Calculated properties

CH3N* → CH3* + N* on the Si-terminated tetragonal WSi2(112) surface by r2SCAN+rVV10//rev-vdW-DF2 (remark: the same calculation in rev-vdW-DF2 missed its lab check) -> activation energy (E_a) relative to the adsorbed reactant state 2.11 eV
rhombohedral LaAlO3 (R-3c), Cl migration by the interstitial mechanism, path: the lowest for long-range travel, charge +1 by hybrid DFT (HSE06) (remark: rough, as the host's stress is far from linear; a rival form or path lies close; depends on the cell's size; not checked against measurements) -> activation volume for migration (positive when the barrier increases with pressure) -0.5 Å^3, biaxial strain sensitivity of the activation energy for migration, (001) plane, tension positive 210 meV/%, minimum strain derivative of the migration barrier over orientations, uniaxial stress along [100] (tensile strain positive) -7 meV/%, maximum strain derivative of the migration barrier over orientations, uniaxial stress along [100] (tensile strain positive) 75 meV/%
Hf in place of Al at the 180° domain wall on (11-20) in wurtzite AlN, the armchair inversion boundary, charge +1, one defect per 107 Å² of wall by LDA on r2SCAN+rVV10 geometries (remark: not checked against measurements; uncorrected for its images' field, which can attract the wall) -> E_bind (defect–wall, positive when attractive) 0.036 eV, magnitude of the energy change of the defect from one domain to the other 0.000 eV
model native oxide of W: a-WO3, 4.1 OH nm⁻², full inhibitor layer of butylphosphonic acid (bound by BuPO3H2 + OH* → PC4H10O3* + H2O), 1.4 molecules per nm² in a 1.46 nm² surface cell by r2SCAN+rVV10 (remark: this method missed its lab check on layers' densities and losses; one more molecule would fit; one patch of a glass that a learned potential made) -> mean ΔE_r per molecule -1.14 eV, reaction energy for re-adsorption of the most weakly bound molecule -1.08 eV
rutile TiO2, (101) film at +2% biaxial strain, space group P1, the ideal rutile cell's axes, single domain at 0 K and fixed strain by DFT-LDA (remark: the same calculation in r2SCAN+rVV10 missed its lab check; its symmetry isn't settled; undoped rutile TiO2 comes out much too soft) -> smallest eigenvalue of the static dielectric tensor 176, intermediate principal static relative permittivity 262, largest principal zero-frequency dielectric constant 900
noncentrosymmetric orthorhombic Pca2₁ polymorph of ZrO2, stress-free, single domain, axis 1 the long one and 3 along the polarization as counted from fluorite by r2SCAN+rVV10 (remark: not checked against measurements) -> piezoelectric modulus d33 -2.7 pm/V, piezoelectric modulus d31 -2.4 pm/V, piezoelectric modulus d32 -3.1 pm/V, piezoelectric modulus d15 -2.8 pm/V, piezoelectric modulus d24 8.3 pm/V, d33,f of a substrate-clamped film along the c axis -4.43 pm/V
single Ir adatom at a B-type step on Ir(111) with 50% Ta in the edge row, at every other site by transition-state theory on PBEsol with r2SCAN+rVV10's prefactor (remark: the same calculation in r2SCAN+rVV10 missed its lab check on barriers; the added element's arrangement is assumed; the prefactor is assumed, and may be tenfold off) -> push-out rate per path for descending the step at 25 °C 330000 s⁻¹, push-out rate per path for descending the step at 100 °C 8e+06 s⁻¹, push-out rate per path for descending the step at 250 °C 3e+08 s⁻¹, push-out rate per path for descending the step at 400 °C 2.3e+09 s⁻¹
rhombohedral indium monoselenide, N incorporated on the Se sublattice, at the 3a Wyckoff position, CN = 3 (In), d_avg = 2.65 Å, growth conditions most favourable for incorporation, Δμ(N) = -1.03 eV, Δμ(Se) = -1.31 eV, zero = pure element by r2SCAN+rVV10 with HSE06 band edges (remark: not checked against measurements) -> ΔE_f(q = 0) with the Fermi energy at the VBM 2.83 eV, ΔE_f(q = -1) with the Fermi energy at the VBM 3.00 eV, defect formation energy with E_F halfway between the VBM and CBM 2.43 eV
ZrO2:Si (polar orthorhombic, Pca2_1) with Si on 6.25% of cation sites and 1.56% of O sites vacant, the vacancies uncompensated, cell relaxed to zero stress, single Zr30Si2O63 SQS, lowest-energy polarization inversion path found with no imposed uniformity, 32 f.u. by r2SCAN+rVV10 (remark: not checked against measurements; the saddle is unconfirmed; a path that begins at a vacancy wasn't tried) -> polarization reversal barrier 95.8 meV per formula unit
α-cristobalite SiO2(101) with 4.9 single Si-OH groups per nm², reaction Hf-O-H* + Zr(NMe2)4 → Hf-O-Zr(NMe2)3* + HNMe2 (next cycle's ligand exchange; following O-H* + HfCl4 → O-HfCl3* + HCl and then O-HfCl3* + H2O → O-HfCl2(OH)* + HCl and then O-HfCl2(OH)* + H2O → O-HfCl(OH)2* + HCl and then O-HfCl(OH)2* + H2O → O-Hf(OH)3* + HCl; the grafted Hf is bonded to one O and one OH of the surface), 1.63 nm² simulation cell by RPBE//r2SCAN+rVV10 (remark: r2SCAN+rVV10 missed its lab check on barriers) -> energy barrier measured from the adsorbed state 0.13 eV, transition state energy with respect to the isolated reactants 0.25 eV, E_a,rev (from adsorbed products) 0.95 eV, overall energy barrier including desorption (largest rise from any state to a later one) 0.29 eV
the reaction Ti(CH3)(Cp)* → Ti(CH3)* + (Cp)* on N/Ti-terminated TiN(100) by rev-vdW-DF2 (remark: this method puts whole depositions too far uphill) -> energy change of the surface reaction, each species adsorbed on its own 1.94 eV
clean Si(100)-p(2×2) with asymmetric dimers, etch step SF4(g) → F (on 1 Si) + SF3 (on 1 Si) (SF4 breaking its S-F bond), lateral cell size: 1.18 nm² by r2SCAN+rVV10 -> change in outward dipole moment per cell from the initial surface to the adsorbed products -0.24 e Å
low-density amorphous structure of InGaZnO4 at 5.53 grams per cubic centimetre, O atom (neighbours Zn at 1.95 Å (which has 4 O), In at 2.08 Å (5 O), In at 2.08 Å (5 O); 3.44 Å from the defect) at an O vacancy holding one H (charge 0; as H on metal; the missing O was bonded to 3 In and 1 Ga; nearest metals In at 1.9 Å, Zn at 2.1 Å, In at 2.3 Å, Ga at 3.0 Å and Ga at 3.5 Å) by LAK on r2SCAN geometries (remark: a learned potential made the glass; this form is never the stable one in HSE06) -> s-orbital spin population in the atom's PAW sphere 0.006 electrons, p-projected spin density integrated over the atomic PAW sphere 0.055 electrons
hydroxylated α-Al2O3(0001), with 15.3 bridging OH per nm², reaction (O)2Al(OiPr)* + H2O → (O)2Al(OH)* + iPrOH (co-reactant's ligand exchange; following O-H* + AlMe2(OiPr) → O-AlMe(OiPr)* + CH4 and then O-H* + O-AlMe(OiPr)* → (O)2Al(OiPr)* + CH4; the grafted Al is bonded to one Al, two O and one OH of the surface), 1.37 nm² cell by transition-state theory on ωB97M-V//r2SCAN+rVV10 (remark: r2SCAN+rVV10 missed its lab check on barriers; the products lie above the transition state) -> base-10 logarithm of the per-site rate (s⁻¹, per free site) of barrier crossing from the gas at 1 Torr and 100 °C 3.1, base-10 logarithm of the per-site rate (s⁻¹, per free site) of barrier crossing from the gas at 1 Torr and 200 °C 2.9, base-10 logarithm of the per-site rate (s⁻¹, per free site) of barrier crossing from the gas at 1 Torr and 300 °C 2.7, base-10 logarithm of the per-site rate (s⁻¹, per free site) of barrier crossing from the gas at 1 Torr and 400 °C 2.7, lg(k/s⁻¹), adsorbed state → TS, at 100 °C 5.2, lg(k/s⁻¹), adsorbed state → TS, at 200 °C 6.9
the reaction H2* → 2 H* on Mo(110) precovered with 10.7 O per nm², 1.12 nm² cell by harmonic transition-state theory on RPBE//rev-vdW-DF2 (remark: the layer rearranges into a lower form than its reference; the layer has a lower arrangement that the search missed) -> common logarithm of the rate constant of the back reaction in s⁻¹ per site, at 300 °C and unit coverages 6.4
half-Heusler MgAuSn (F-43m, no. 216), r²SCAN geometry by PBEsol + Boltzmann transport with a constant relaxation time (remark: the same calculation in r2SCAN missed its lab check on Hall coefficients for a constant mean free path) -> ordinary R_H (295 K, B → 0) 2.50 ×10⁻¹⁰ m³/C